With PBEsol barriers and modes in the five-frequency model, we obtain for Sb impurity in Ir at 800 °C a base-10 logarithm of the solute diffusivity D in cm²/s of -21.78.
Calculations on Pb in Ir at 675 °C and −0.5 GPa with PBEsol barriers and modes in the five-frequency model (remark: positive pressure is hydrostatic tension) yield a base-10 logarithm of the solute diffusivity D in cm²/s of -23.77.
Calculations on Sn impurity in Cu at 370 °C and −1.5 GPa with PBEsol barriers and modes in the five-frequency model (remark: positive pressure is hydrostatic tension) yield a base-10 logarithm of the solute diffusivity D in cm²/s of -16.61.
With PBEsol barriers and modes in the five-frequency model, we obtain for Sb in Cu at 200 °C a base-10 logarithm of the solute diffusivity D in cm²/s of -20.34.
With PBEsol barriers and modes in the five-frequency model, we obtain for Sb in Ag at 425 °C and −1.5 GPa (remark: positive pressure is hydrostatic tension) a base-10 logarithm of the solute diffusivity D in cm²/s of -14.12.
Calculations on Tl impurity in Ag at 395 °C and −1.3 GPa with PBEsol barriers and modes in the five-frequency model (remark: positive pressure is hydrostatic tension) yield a base-10 logarithm of the solute diffusivity D in cm²/s of -14.90.
With PBEsol barriers and modes in the five-frequency model, we obtain for Pt impurity in Cu at 400 °C and −1.5 GPa (remark: positive pressure is hydrostatic tension) a base-10 logarithm of the solute diffusivity D in cm²/s of -20.11.
Calculations on Tl impurity in Cu at 253 °C and −0.8 GPa with PBEsol barriers and modes in the five-frequency model (remark: positive pressure is hydrostatic tension) yield a base-10 logarithm of the solute diffusivity D in cm²/s of -19.44.
With PBEsol barriers and modes in the five-frequency model, we obtain for Nb impurity in Cu at 560 °C and −0.8 GPa (remark: positive pressure is hydrostatic tension) a base-10 logarithm of the solute diffusivity D in cm²/s of -13.75.
Calculations on Sn impurity in Ag at 425 °C and −1.5 GPa with PBEsol barriers and modes in the five-frequency model (remark: positive pressure is hydrostatic tension) yield a base-10 logarithm of the solute diffusivity D in cm²/s of -14.28.
With PBEsol barriers and modes in the five-frequency model, we obtain for Ge impurity in Cu at 465 °C and +1.5 GPa (remark: positive pressure is hydrostatic tension) a base-10 logarithm of the solute diffusivity D in cm²/s of -14.28.